Calculated properties

| compound | space group | theory | heat of formation [eV per atom] |
|---|---|---|---|
| triclinic AgMg2P2O8 | P-1 | r2SCAN | -2.37 |
| Ba5Zr2P3 | P2/m | r2SCAN | -0.89 |
| trigonal WCo3N5 | P3m1 | r2SCAN | -0.01 |
| rhombohedral Sr27Se20S6 | R-3m | r2SCANh | -2.38 |